DFT results

HLE16 gives Ge3SiC4 (space group No. 187) an electron effective mass of 0.54 electron masses. r2SCAN+D3(BJ) predicts that As2S2Se (space group No. 166) (-0.75% biaxial strain in the (0001) plane) has an electron effective mass of 0.17 electron masses. DFT (PBEsol) gives chalcostibite CuSbS2 (at 1.5 GPa) (remark: doubtful: the result may have an error that comes from the set-up or the analysis) an electron effective mass of 0.36 electron masses. HISS predicts that LiAgGa2Se4 (space group No. 82) has an electron effective mass of 0.19 electron masses. rev-vdW-DF2 gives MoSeTe (space group No. 8) (-0.5% biaxial strain in the (100) plane) (remark: doubtful) an electron effective mass of 0.53 electron masses. r2SCAN meta-GGA predicts that HfSn3S7Se (space group No. 160) (-2.4% biaxial strain in the (0001) plane, other dimensions held) has an electron effective mass of 0.38 electron masses. PBEsol+D3(BJ) gives TeP2O6F2 (space group P-3) an electron effective mass of 1.23 electron masses. WC predicts that CsInS2 (space group No. 166) has an electron effective mass of 0.20 electron masses. HSE06 hybrid DFT gives Cs2SnClBr5 (space group No. 107) an electron effective mass of 0.48 electron masses. DFT (PBEsol) gives SiO2 (space group No. 4) an electron effective mass of 0.55 electron masses. Experiment gives SiO2 (amorphous) an electron mass of 0.5 m_e (film, tunnelling effective mass, thermally grown thin oxide, Fowler-Nordheim tunnelling). DFT (PBEsol) predicts that orthorhombic ZnSiN2 (+1.5% shear strain between [001] and [100]) has an electron effective mass of 0.33 electron masses. r2SCAN-L predicts that N (space group No. 2) (at 1 GPa) has an electron effective mass of 1.21 electron masses. HSE06+D3(BJ) gives BaP2O4H4 (space group No. 68) (-1% uniaxial strain along [001]) an electron effective mass of 0.71 electron masses. TM gives C2H12Ga2N2 (space group No. 14) (at 8 GPa) an electron effective mass of 1.19 electron masses. HSE06+D3(BJ) gives Li2HfBr6 (space group P-31m) (remark: doubtful) an electron effective mass of 2.10 electron masses. DFT (PBEsol) gives InS (space group No. 58) (+4.5% shear strain between [010] and [001]) an electron effective mass of 0.24 electron masses. When unstrained InS (orthorhombic, Pnnm) is measured, the electron mass is 0.4 m_e. r2SCAN meta-GGA gives SrB2PbO6 (space group R-3) an electron effective mass of 0.85 electron masses. r2SCAN meta-GGA predicts that monoclinic Y2O3 has an electron effective mass of 1.13 electron masses. DFT (PBEsol) gives AgBiS2 (space group No. 166) an electron effective mass of 0.26 electron masses. DFT (PBEsol) gives InAlS3 (space group No. 194) an electron effective mass of 0.15 electron masses. DFT (PBEsol) predicts that KNaPo (space group No. 129) has an electron effective mass of 0.15 electron masses. GLLB-SC predicts that BeZn3Se4 (space group No. 215) (-3% uniaxial strain along [001]) has an electron effective mass of 0.16 electron masses. rev-vdW-DF2 predicts that C6NH6Br3 (space group No. 11) (-1% biaxial strain in the (001) plane) (remark: doubtful) has an electron effective mass of 2.17 electron masses. PBEsol+D3(BJ) predicts that MgCdZnHgTe4 (space group No. 25) has an electron effective mass of 0.08 electron masses.